| Compound | Space group | Method | Result |
|---|---|---|---|
| MnCoGa | P3m1 | r2SCAN | density 8.24 g/cm³; energy above competing phases 68 meV/atom; cohesive energy 3.77 eV/atom; states at Fermi level 0.48 per eV per atom |
| ordered Sb2Te1.5Se1.5 | Cm | r2SCAN+rVV10 | bulk modulus 32 GPa |